Simulation summary

## V_O + F near the interface of a-HfO2 on a-Al2O3, 1.9 Å from interface 1 on the amorphous HfO2 side
r²SCAN results
remark: one site in one model; not checked against measurements
fluorine binding energy with respect to interstitial F 5.2 Å into amorphous HfO2 (positive = bound), Fermi level at the conduction-band minimum of amorphous HfO2: -0.86 eV